Calculated properties

Task: estimate the r²SCAN result for the Tb-In-Bi compound Tb10In3Bi3 (space group P-62m, #189).
Answer: median-to-maximum ratio of the plasma frequencies along the three principal axes 1, solar absorptance of a flat surface 51 %, visible light transmittance of a film 10 nm thick 29 %, plasmonic quality factor −ε_1/ε_2 at 633 nm 0.00, reflectance (633 nm) 48 % and polarised reflectance contrast ΔR at 633 nm 0 points

Q: What does r²SCAN give for the Tb-Pt-Ga compound Tb4PtGa12 (space group Im-3m, #229)?
A: The median-to-maximum ratio of the plasma frequencies along the three principal axes is 1, the solar absorptance of a flat surface is 35 %, the visible light transmittance of a film 10 nm thick is 16 %, the plasmonic quality factor −ε_1/ε_2 at 300 nm is 0.519, the reflectance (300 nm) is 56 % and the polarised reflectance contrast ΔR at 300 nm is 0 points.

Task: estimate the r²SCAN result for the Mo-Zn compound MoZn7 (space group Fm-3m, #225).
Answer: median-to-maximum ratio of the plasma frequencies along the three principal axes 1, solar absorptance of a flat surface 44 %, visible light transmittance of a film 10 nm thick 20 %, plasmonic quality factor −ε_1/ε_2 at 532 nm 0.00, reflectance (532 nm) 51 % and polarised reflectance contrast ΔR at 532 nm 0 points

Q: What does r²SCAN give for the Rh-Cu-Ga compound RhCuGa2 (space group Cmme, #67)?
A: The median-to-maximum ratio of the plasma frequencies along the three principal axes is 0.88, the solar absorptance of a flat surface is 45 %, the visible light transmittance of a film 10 nm thick is 18 %, the plasmonic quality factor −ε_1/ε_2 at 633 nm is 0.00, the reflectance (633 nm) is 56 % and the polarised reflectance contrast ΔR at 633 nm is 6 points.

Task: estimate the r²SCAN result for HfTa3C4 (hafnium tantalum carbide) (space group Pm-3m, #221).
Answer: median-to-maximum ratio of the plasma frequencies along the three principal axes 1, solar absorptance of a flat surface 36 %, visible light transmittance of a film 10 nm thick 55 %, plasmonic quality factor −ε_1/ε_2 at 633 nm 0.91, reflectance (633 nm) 61 % and polarised reflectance contrast ΔR at 633 nm 0 points

Task: estimate the r²SCAN+rVV10 result for the La-Y-Bi compound La3Y2Bi3 (space group P63/mcm, #193).
Answer: median-to-maximum ratio of the plasma frequencies along the three principal axes 0.59, solar absorptance of a flat surface 55 %, visible light transmittance of a film 10 nm thick 39 %, plasmonic quality factor −ε_1/ε_2 at 633 nm 0.00, reflectance (633 nm) 40 % and polarised reflectance contrast ΔR at 633 nm 5 points

Task: estimate the r²SCAN result for the Dy-Co-Ga compound Dy3Co2Ga9 (space group Immm, #71).
Answer: median-to-maximum ratio of the plasma frequencies along the three principal axes 0.68, solar absorptance of a flat surface 43 %, visible light transmittance of a film 10 nm thick 17 %, plasmonic quality factor −ε_1/ε_2 at 800 nm 0.00, reflectance (800 nm) 56 % and polarised reflectance contrast ΔR at 800 nm 7 points

Q: What does r²SCAN give for BaPd2In3 (space group P6/mmm)?
A: The median-to-maximum ratio of the plasma frequencies along the three principal axes is 0.82, the solar absorptance of a flat surface is 33 %, the visible light transmittance of a film 10 nm thick is 45 %, the plasmonic quality factor −ε_1/ε_2 at 633 nm is 1.00, the reflectance (633 nm) is 66 % and the polarised reflectance contrast ΔR at 633 nm is 14 points.